Relaxed structures from a DFT study of these cases:
- cleavage on the (100) plane of ZrAl3 (I4/mmm); D023 structure
- the (100) surface of ZrAl3 (I4/mmm); D023 structure, cut between atomic planes 2.00 Å apart, with Zr and Al outermost on both sides

They can include metastable forms, forms that only their symmetry keeps from distorting, and reference structures, such as a clean host or a free molecule. Many lattices were held, and may come from another functional. Learned potentials proposed many of the starting structures, and made any amorphous part.

A slab (48 Al and 16 Zr atoms), relaxed in r2SCAN with the first 24 atoms held:
64
Lattice="3.999 0 0 0 17.2078 0 0 0 28.5" pbc="T T F"
Al 0 0 12.249
Al 2 2.161 12.249
Al 0 4.302 12.249
Zr 2 6.561 12.249
Al 0 8.604 12.249
Zr 2 10.647 12.249
Al 0 12.906 12.249
Al 2 15.047 12.249
Al 2 0 14.248
Zr 0 2.043 14.248
Al 2 4.302 14.248
Al 0 6.443 14.248
Al 2 8.604 14.248
Al 0 10.765 14.248
Al 2 12.906 14.248
Zr 0 15.165 14.248
Al 0 0 16.248
Al 2 2.161 16.248
Al 0 4.302 16.248
Zr 2 6.561 16.248
Al 0 8.604 16.248
Zr 2 10.647 16.248
Al 0 12.906 16.248
Al 2 15.047 16.248
Al 2 0 6.207
Al 0 5.756 6.223
Al 0 11.452 6.223
Zr 0 2.108 6.286
Al 2 4.139 6.338
Al 2 13.069 6.338
Zr 0 15.1 6.286
Al 0 8.604 8.12
Al 0 0 8.197
Zr 2 6.556 8.209
Zr 2 10.652 8.209
Al 2 2.074 8.252
Al 2 15.133 8.252
Al 0 4.256 8.391
Al 0 12.952 8.391
Al 0 6.485 10.226
Al 2 8.604 10.195
Al 0 10.723 10.226
Al 2 0 10.25
Zr 0 2.028 10.257
Al 2 4.311 10.278
Al 2 12.897 10.278
Zr 0 15.179 10.257
Zr 0 1.994 18.208
Al 2 4.26 18.208
Al 2 12.947 18.208
Zr 0 15.214 18.208
Al 2 0 18.289
Al 0 6.46 18.291
Al 2 8.604 18.333
Al 0 10.748 18.291
Al 0 4.208 20.156
Al 0 13 20.156
Al 2 2.228 20.26
Zr 2 6.402 20.301
Al 0 8.604 20.311
Zr 2 10.806 20.301
Al 2 14.98 20.26
Al 0 0 20.405
Al 2 8.604 22.106

A slab (48 Al and 16 Zr atoms), relaxed in r2SCAN with the first 24 atoms held:
64
Lattice="3.999 0 0 0 17.2078 0 0 0 28.5" pbc="T T F"
Al 0 0 12.249
Al 2 2.161 12.249
Al 0 4.302 12.249
Zr 2 6.561 12.249
Al 0 8.604 12.249
Zr 2 10.647 12.249
Al 0 12.906 12.249
Al 2 15.047 12.249
Al 2 0 14.248
Zr 0 2.043 14.248
Al 2 4.302 14.248
Al 0 6.443 14.248
Al 2 8.604 14.248
Al 0 10.765 14.248
Al 2 12.906 14.248
Zr 0 15.165 14.248
Al 0 0 16.248
Al 2 2.161 16.248
Al 0 4.302 16.248
Zr 2 6.561 16.248
Al 0 8.604 16.248
Zr 2 10.647 16.248
Al 0 12.906 16.248
Al 2 15.047 16.248
Al 2 0.012 6.212
Al 0 11.489 6.22
Zr 0 2.098 6.269
Al 2 13.093 6.315
Zr 0 15.112 6.291
Al 2 4.155 6.489
Al 0 0.017 8.202
Zr 2 6.584 8.212
Al 0 8.601 8.165
Zr 2 10.683 8.211
Al 2 2.097 8.261
Al 0 4.304 8.293
Al 2 15.144 8.251
Al 0 12.973 8.392
Al 2 4.303 10.249
Al 0 6.458 10.21
Al 2 8.597 10.18
Al 0 10.732 10.218
Al 2 0.013 10.254
Zr 0 2.031 10.268
Al 2 12.907 10.275
Zr 0 15.201 10.253
Al 2 4.275 18.238
Al 0 6.462 18.248
Zr 0 15.21 18.217
Al 2 0.002 18.274
Zr 0 2.009 18.258
Al 2 8.622 18.297
Al 0 10.794 18.293
Al 2 12.952 18.264
Al 0 4.283 20.188
Zr 2 6.483 20.209
Al 0 12.958 20.171
Al 2 2.245 20.264
Al 0 8.633 20.28
Zr 2 10.711 20.316
Al 2 15.066 20.265
Al 0 17.18 20.395
Al 0 6.797 22.27
Al 2 8.53 22.336

A slab (48 Al and 16 Zr atoms), relaxed in r2SCAN with the first 24 atoms held:
64
Lattice="3.999 0 0 0 17.2078 0 0 0 28.5" pbc="T T F"
Al 0.001 0 12.249
Al 2 2.161 12.249
Al 0.001 4.302 12.249
Zr 2 6.561 12.249
Al 0.001 8.604 12.249
Zr 2 10.647 12.249
Al 0.001 12.906 12.249
Al 2 15.047 12.249
Al 2 0 14.248
Zr 0.001 2.043 14.248
Al 2 4.302 14.248
Al 0.001 6.443 14.248
Al 2 8.604 14.248
Al 0.001 10.765 14.248
Al 2 12.906 14.248
Zr 0.001 15.165 14.248
Al 0.001 0 16.248
Al 2 2.161 16.248
Al 0.001 4.302 16.248
Zr 2 6.561 16.248
Al 0.001 8.604 16.248
Zr 2 10.647 16.248
Al 0.001 12.906 16.248
Al 2 15.047 16.248
Al 2 0 6.202
Al 0.001 5.766 6.225
Al 0.001 11.441 6.226
Zr 0.001 2.111 6.275
Al 2 4.145 6.335
Al 2 13.064 6.332
Zr 0.001 15.098 6.274
Al 0.001 8.605 8.104
Al 2 2.071 8.248
Zr 2 6.555 8.217
Zr 2 10.655 8.216
Al 2 15.135 8.245
Al 0.001 17.206 8.192
Al 0.001 4.256 8.388
Al 0.001 12.953 8.387
Al 2 -0.001 10.242
Al 0.001 6.481 10.226
Al 2 8.605 10.193
Al 0.001 10.734 10.227
Zr 0.001 2.028 10.255
Al 2 4.308 10.279
Al 2 12.9 10.279
Zr 0.001 15.179 10.255
Zr 0.001 2.005 18.236
Al 2 4.268 18.237
Al 2 12.925 18.23
Zr 0.001 15.2 18.219
Al 0.001 6.482 18.282
Al 2 8.627 18.326
Al 0.001 10.766 18.284
Al 2 17.2 18.271
Al 0.001 4.243 20.134
Zr 2 6.492 20.25
Al 0.001 12.939 20.173
Al 2 2.13 20.268
Al 0.001 8.653 20.339
Zr 2 10.746 20.269
Al 2 14.947 20.258
Al 0.001 17.182 20.399
Al 0.001 6.321 22.129

A slab (48 Al and 16 Zr atoms), relaxed in r2SCAN with the first 16 atoms held:
64
Lattice="3.999 0 0 0 17.2078 0 0 0 26.5" pbc="T T F"
Al 0 0 12.249
Al 1.999 2.161 12.249
Al 0 4.302 12.249
Zr 1.999 6.561 12.249
Al 0 8.604 12.249
Zr 1.999 10.647 12.249
Al 0 12.906 12.249
Al 1.999 15.047 12.249
Al 1.999 0 14.248
Zr 0 2.043 14.248
Al 1.999 4.302 14.248
Al 0 6.443 14.248
Al 1.999 8.604 14.248
Al 0 10.765 14.248
Al 1.999 12.906 14.248
Zr 0 15.165 14.248
Al 1.999 8.603 6.097
Al 1.999 0.006 6.177
Zr 0 2.142 6.23
Al 0 6.417 6.225
Al 0 10.822 6.227
Zr 0 15.078 6.228
Al 1.999 4.339 6.326
Al 1.999 12.881 6.324
Al 0 0.004 8.156
Al 1.999 2.145 8.203
Al 0 4.321 8.244
Al 0 8.606 8.213
Al 0 12.896 8.247
Al 1.999 15.073 8.201
Zr 1.999 6.606 8.271
Zr 1.999 10.605 8.267
Al 1.999 0.002 10.211
Zr 0 2.03 10.241
Al 1.999 4.293 10.246
Al 0 6.448 10.245
Al 1.999 8.605 10.248
Al 0 10.762 10.243
Al 1.999 12.918 10.245
Zr 0 15.181 10.24
Al 0 17.205 16.249
Al 1.999 2.154 16.251
Al 0 4.311 16.25
Zr 1.999 6.575 16.256
Al 0 8.602 16.286
Zr 1.999 10.628 16.258
Al 0 12.893 16.252
Al 1.999 15.05 16.253
Zr 0 1.996 18.225
Al 1.999 4.283 18.249
Zr 0 15.202 18.23
Al 0 6.46 18.293
Al 1.999 8.598 18.341
Al 0 10.736 18.296
Al 1.999 12.914 18.251
Al 1.999 17.204 18.287
Al 0 4.264 20.169
Al 0 12.927 20.174
Al 1.999 2.197 20.27
Zr 1.999 6.46 20.266
Al 0 8.596 20.319
Zr 1.999 10.729 20.27
Al 1.999 14.983 20.271
Al 0 -0.001 20.4
